Within WC, TaNb2CN2 (space group Cm) is found to have a DOS within ~0.2 eV of EF of 0.461 states/eV per atom.
Within r2SCAN+D3(BJ)-ATM, AgVZn2 (space group P4/mmm, No. 123) (constrained to the VAgAl2 lattice) is found to have a DOS within ~0.2 eV of EF of 0.538 states/eV per atom, an average band velocity magnitude at EF of 4.304 10⁵ m/s, an isotropically averaged Drude plasma energy of 4.599 eV, a free-carrier plasma energy in the ab plane of 4.836 eV, a free-carrier plasma energy in the c direction of 4.086 eV and a directionally averaged resistivity–mean free path product of 12.58 10⁻¹⁶ Ω m².
Within HISS+SOC, HgSeSn (space group Cmme, No. 67) (ε_biax = +2% in the (001) plane) is found to have a DOS within ~0.2 eV of EF of 0.085 states/eV per atom.
GeRhY2 (space group Amm2, No. 38) (constrained to the Y2AuGe lattice) was studied in r2SCAN+rVV10, where its DOS within ~0.2 eV of EF equals 0.752 states/eV per atom and its average band velocity magnitude at EF equals 3.081 10⁵ m/s.
Within OFR2, NSnZr2 (space group R3m, No. 160) is found to have a DOS within ~0.2 eV of EF of 0.384 states/eV per atom and an average band velocity magnitude at EF of 6.201 10⁵ m/s.
Within r2SCAN+D3(BJ), AsLaSb (space group P-6m2, No. 187) is found to have a DOS within ~0.2 eV of EF of 0.585 states/eV per atom.
AgCaGaMg (space group F-43m, No. 216) was studied in MS2, where its DOS within ~0.2 eV of EF equals 0.463 states/eV per atom and its average band velocity magnitude at EF equals 7.694 10⁵ m/s.
Within DFT-HSE06, CuMgTe2 (space group Amm2, No. 38) is found to have a DOS within ~0.2 eV of EF of 0.318 states/eV per atom and an average band velocity magnitude at EF of 7.214 10⁵ m/s.
Within r2SCAN+D3(BJ)-ATM+SOC, L21 Cu2InSc (ε_biax = -1% in the (001) plane) is found to have a DOS within ~0.2 eV of EF of 0.343 states/eV per atom, an average band velocity magnitude at EF of 6.189 10⁵ m/s, a ΔE vs. the undeformed cell of 1.330 meV per atom and an average in-plane normal stress (+ tensile, − compressive) of -1.315 GPa.
V2MoRu (space group Fm-3m) was studied in PBEsol+SOC, where its DOS within ~0.2 eV of EF equals 0.502 states/eV per atom.
Within PBEsol+SOC, AlAs2Sb (space group Cm, No. 8) is found to have a DOS within ~0.2 eV of EF of 0.215 states/eV per atom.
Pd3Sn (space group I4/mmm, No. 139) (constrained to the Ni3Sn lattice) was studied in r2SCAN+rVV10, where its DOS within ~0.2 eV of EF equals 0.238 states/eV per atom and its average band velocity magnitude at EF equals 10.62 10⁵ m/s.